First-principles data

With r2SCAN+U+rVV10, we obtain for the (001) surface of Cu₂Sc₂O₅ in Pna2₁ a surface energy of 1.55 J/m2.